sulfur substituting for aluminum at the Σ9 (221)[1-10] symmetric tilt grain boundary in CsCl-type NiAl, substitutional at an Al site 2.2 Å from the GB plane, one solute per 0.74 nm² by DFT-r2SCAN (remark: not checked against measurements) -> segregation energy relative to a substitutional site in bulk NiAl (negative = favorable segregation) -1.24 eV